DFT results

DFT (PBE) gives GeV<sub>2</sub>Te<sub>4</sub> [I-4m2, No. 119] (remark: doubtful: it includes the strain energy of another functional's geometry) an E<sub>f</sub> of -0.15 eV per atom.
r2SCAN meta-GGA gives MgS (magnesium monosulfide) [P6<sub>3</sub>mc, No. 186] a directionally averaged hole effective mass (harmonic mean) of 0.824 m0.